Calculated properties

reaction IrH(CO)4(g) + 9/4 O2(g) → Ir(s) + 4 CO2(g) + 1/2 H2O(g) by ωB97M(2) with measured sublimation enthalpies (remark: the same calculation in ωB97M-V missed its lab check) -> ΔH_298K for the reaction -10.56 eV
7 at.% F-doped silica glass (SiOF) modeled as Si₃₆F₈O₆₈, reaction Si-O + NH3 → Si-NH2 + H-O of one molecule with one Si-O bond, one reaction site chosen for its low-lying saddle point, scissile bond 1.61 Å, target Si with a first shell of 1 F and 3 O, leaving O shared by 2 Si at an angle of 135° by PBE0-D3(BJ) on r2SCAN+rVV10 geometries (remark: not checked against measurements; the glass is a bond-switching model; other bonds change too) -> insertion energy of the intact molecule from the gas phase to a site beside the bond in the empty glass -0.42 eV
Si (001) (2×1 phase, H-capped elsewhere), band of the symmetric Si-H stretch of SiH3 bonded to Ge (2 modes per cell) at the reacting site after the step Si2H6(g) → SiH3* + SiH3* (at the two atoms of one dimer (bare Ge and bare Ge)), 2.4 nm² supercell by rev-vdW-DF2 (remark: the product may have lower forms) -> bond length averaged over the stretching bonds 1.496 angstrom
Al₂O₃ on InGaZn₄O₇ (both amorphous), In atom (bonded to 6 O at 2.13 to 2.32 Å; 0.7 Å into the amorphous InGaZn4O7 from the interface) in a stack by HSE06 (remark: one small model of the interface) -> indium partial atomic charge (IAO scheme, ground state) 1.25 e